Computed values

O vacancy with added OH near the interface of SiO2 on Si(001) (model 2), 0.8 Å into the Si from interface 1 | hybrid DFT (HSE06) (remark: one site in one model; shallow levels aren't counted; a lower structure may be missing) | charge state stable for all Fermi levels in the Si band gap: 1 e
regular Si–Si bond near the Si(001)/Si4O5N2 interface, 0.1 Å into the amorphous Si4O5N2 from interface 2 | TASK (remark: one site in one model; shallow levels aren't counted; a lower state of another sort isn't counted) | charge state stable for all Fermi levels in the Si band gap: 0.00 e